DFT results

formula  symmetry  theory  result
Ta7Se12  C2/m, no. 12  r2SCAN+rVV10  N(E_F) with SOC 0.38 per eV per atom
Mg2Au3Bi  P4/mmm, no. 123  r2SCAN  N(E_F) with SOC 0.38 per eV per atom
HfAu6Zn  C2/m, no. 12  r2SCAN  N(E_F) with SOC 0.31 per eV per atom
Ca3Pd8Au  R3m  r2SCAN  N(E_F) with SOC 0.60 per eV per atom
Ta4ZnGaC2  P-6m2, no. 187  r2SCAN  N(E_F) with SOC 0.35 per eV per atom
La3Ir2CuIn3  P-62m, no. 189  r2SCAN  N(E_F) with SOC 0.64 per eV per atom
ordered Hf0.5Ti0.5Si  Pmn2_1, no. 31  r2SCAN  N(E_F) with SOC 0.22 per eV per atom; cohesive energy including spin-orbit coupling 5.81 eV per atom
MoNi4Pt4  I4/mmm  r2SCAN  N(E_F) with SOC 1.15 per eV per atom
WMo2Te2S4  P3m1, no. 156  r2SCAN+rVV10  N(E_F) with SOC 0.07 per eV per atom
BaAcPd2P2  P-3m1, no. 164  r2SCAN  N(E_F) with SOC 0.24 per eV per atom
BaAu2Ga2  P4/nmm, no. 129  r2SCAN  N(E_F) with SOC 0.51 per eV per atom
Ni2PtB  Cmcm, no. 63  r2SCAN  N(E_F) with SOC 0.51 per eV per atom; cohesive energy including spin-orbit coupling 5.35 eV per atom